Calculations on Ni7Ti6 in R-3m, #166 with r2SCAN meta-GGA yield a stiffness matrix element C11 of 322 GPa, a stiffness matrix element C12 of 122 GPa, a stiffness matrix element C13 of 103 GPa, a stiffness matrix element C33 of 312 GPa, a stiffness matrix element C44 of 68.3 GPa and a stiffness matrix element C14 of -6.7 GPa.
Calculations on C12H34Gd2N2O26P4 in P-1 with r2SCAN+rVV10 yield a stiffness matrix element C24 of -4.8 GPa, a stiffness matrix element C25 of 0.4 GPa, a stiffness matrix element C26 of -7.2 GPa, a stiffness matrix element C34 of 5.3 GPa, a stiffness matrix element C35 of 7.5 GPa and a stiffness matrix element C36 of 1.1 GPa.
With r2SCAN meta-GGA, we obtain for COY2 in R-3m, #166 a stiffness matrix element C11 of 286 GPa, a stiffness matrix element C12 of 71.6 GPa, a stiffness matrix element C13 of 69.1 GPa, a stiffness matrix element C33 of 256 GPa, a stiffness matrix element C44 of 92.7 GPa and a stiffness matrix element C14 of -8.6 GPa.
With r2SCAN meta-GGA, we obtain for LaIrCu in Imma a stiffness matrix element C11 of 191 GPa, a stiffness matrix element C12 of 100 GPa, a stiffness matrix element C13 of 129 GPa, a stiffness matrix element C22 of 213 GPa, a stiffness matrix element C23 of 76.0 GPa and a stiffness matrix element C33 of 169 GPa.
With r2SCAN meta-GGA, we obtain for SrRu2Zn2C in P4/mmm a stiffness matrix element C11 of 303 GPa, a stiffness matrix element C12 of 79.7 GPa, a stiffness matrix element C13 of 70.1 GPa, a stiffness matrix element C33 of 163 GPa, a stiffness matrix element C44 of 60.6 GPa and a stiffness matrix element C66 of 81.0 GPa.
Calculations on B4Ga8O18 in Cm, #8 with r2SCAN meta-GGA yield a stiffness matrix element C46 of 4.7 GPa.
Calculations on AuCa2Ga3 in Pmm2, #25 with r2SCAN meta-GGA yield a stiffness matrix element C11 of 49.2 GPa, a stiffness matrix element C12 of 40.9 GPa, a stiffness matrix element C13 of 34.1 GPa, a stiffness matrix element C22 of 131 GPa, a stiffness matrix element C23 of 42.7 GPa and a stiffness matrix element C33 of 147 GPa.
Calculations on Cs3KAg2Sb2 in Pm with r2SCAN+rVV10 yield a stiffness matrix element C11 of 27.3 GPa, a stiffness matrix element C12 of 10.0 GPa, a stiffness matrix element C13 of 17.3 GPa, a stiffness matrix element C22 of 25.4 GPa, a stiffness matrix element C23 of 15.1 GPa and a stiffness matrix element C33 of 23.4 GPa.
With r2SCAN meta-GGA, we obtain for Al22La3Y3 in Cm, #8 a stiffness matrix element C44 of 59.1 GPa, a stiffness matrix element C55 of 34.3 GPa, a stiffness matrix element C66 of 58.8 GPa, a stiffness matrix element C15 of 8.1 GPa, a stiffness matrix element C25 of -0.9 GPa and a stiffness matrix element C35 of -3.1 GPa.
Calculations on B3Ba5FO9 in Pnma, #62 with r2SCAN meta-GGA yield a stiffness matrix element C11 of 82.9 GPa, a stiffness matrix element C12 of 28.7 GPa, a stiffness matrix element C13 of 45.9 GPa, a stiffness matrix element C22 of 92.0 GPa, a stiffness matrix element C23 of 36.3 GPa and a stiffness matrix element C33 of 126 GPa.
Calculations on sodium iron phosphate in Pnma, #62 with r2SCAN+U yield a stiffness matrix element C44 of 28.5 GPa, a stiffness matrix element C55 of 58.8 GPa and a stiffness matrix element C66 of 48.8 GPa.
With r2SCAN+rVV10, we obtain for CaLa2Bi2 in P4/mbm a stiffness matrix element C11 of 85.6 GPa, a stiffness matrix element C12 of 25.4 GPa, a stiffness matrix element C13 of 33.6 GPa, a stiffness matrix element C33 of 96.4 GPa, a stiffness matrix element C44 of 36.0 GPa and a stiffness matrix element C66 of 33.7 GPa.
With r2SCAN meta-GGA, we obtain for Co2GeSc2 in C2/c, #15 a stiffness matrix element C46 of 6.5 GPa.
Calculations on As4Pd4TiZr2 in Pm, #6 with r2SCAN meta-GGA yield a stiffness matrix element C44 of 56.4 GPa, a stiffness matrix element C55 of 51.6 GPa, a stiffness matrix element C66 of 68.9 GPa, a stiffness matrix element C15 of 0.0 GPa, a stiffness matrix element C25 of 2.3 GPa and a stiffness matrix element C35 of 5.8 GPa.
With r2SCAN meta-GGA, we obtain for GeLi2O4Rb2 in P-1, #2 a stiffness matrix element C45 of -1.9 GPa, a stiffness matrix element C46 of -0.5 GPa and a stiffness matrix element C56 of -8.0 GPa.
With r2SCAN+rVV10, we obtain for FGT in P63/mmc, #194 a stiffness matrix element C11 of 150 GPa, a stiffness matrix element C12 of 86.1 GPa, a stiffness matrix element C13 of 11.8 GPa, a stiffness matrix element C33 of 50.6 GPa and a stiffness matrix element C44 of 11.8 GPa.
Calculations on gallium phosphate in C2221, #20 with r2SCAN meta-GGA yield a stiffness matrix element C44 of 42.7 GPa, a stiffness matrix element C55 of 45.1 GPa and a stiffness matrix element C66 of 23.2 GPa.
Calculations on C19H17N in P21, #4 with r2SCAN+rVV10 yield a stiffness matrix element C44 of 5.8 GPa, a stiffness matrix element C55 of 7.2 GPa, a stiffness matrix element C66 of 3.1 GPa, a stiffness matrix element C15 of -2.6 GPa, a stiffness matrix element C25 of -1.8 GPa and a stiffness matrix element C35 of -3.9 GPa.
With r2SCAN+U, we obtain for Mg7NiO8 in P4/mmm, #123 a stiffness matrix element C11 of 320 GPa, a stiffness matrix element C12 of 95.8 GPa, a stiffness matrix element C13 of 97.1 GPa, a stiffness matrix element C33 of 320 GPa, a stiffness matrix element C44 of 147 GPa and a stiffness matrix element C66 of 148 GPa.
Calculations on C20H20Cu5N6O14 in P-1, #2 with r2SCAN+rVV10 yield a stiffness matrix element C45 of -1.9 GPa, a stiffness matrix element C46 of 0.1 GPa and a stiffness matrix element C56 of -5.4 GPa.
Calculations on AuCu4Sc in F-43m, #216 with r2SCAN meta-GGA yield a stiffness matrix element C11 of 215 GPa, a stiffness matrix element C12 of 111 GPa and a stiffness matrix element C44 of 56.7 GPa.
With r2SCAN+U, we obtain for wolframite-type manganese molybdate in P2/c, #13 a stiffness matrix element C46 of -23.9 GPa.
With r2SCAN+rVV10, we obtain for BaIr4Bi12 in Im-3 a stiffness matrix element C11 of 167 GPa, a stiffness matrix element C12 of 46.0 GPa and a stiffness matrix element C44 of 30.3 GPa.
Calculations on CuNiCrO4 in Imma with r2SCAN+U yield a stiffness matrix element C11 of 324 GPa, a stiffness matrix element C12 of 132 GPa, a stiffness matrix element C13 of 148 GPa, a stiffness matrix element C22 of 303 GPa, a stiffness matrix element C23 of 164 GPa and a stiffness matrix element C33 of 216 GPa.